formula  system  theory  remark  result
amorphous SiO2 with 4.1 Si-CH3 groups/nm²  surface O atom (bonded to 2 Si, and to Hf of the adsorbate; 1.5 Å below the adsorbate-free surface's top heavy atom; one of 2 alike) beside intact adsorbed HfBr4, areal coverage of 0.69 per square nanometer  HSE06 ΔSCF on r2SCAN+rVV10 geometries  its lab check passed, but had no case like this; one small patch, and a learned potential made the glass  O 1s XPS binding energy referred to the vacuum level of the surface before adsorption and calibrated to a single measured peak 537.80 eV; O 1s core-level shift with respect to the substrate line 0.52 eV
polar orthorhombic (Pca21) HfO2 with Gd on 12.5% of the cation sites, Ge on 6.25% of the cation sites and compensating vacancies on 3.12% of the O sites  stress-free, one quasi-random Hf26Gd4Ge2O62 cell  r2SCAN+rVV10  not checked against measurements; 4f levels left out  calculated band-gap energy (counting any defect levels) 4.13 eV